First-principles data

[r2SCAN] Cs2YScO4 (space group P-3m1): cell volume per atom = 17.4 Å³/atom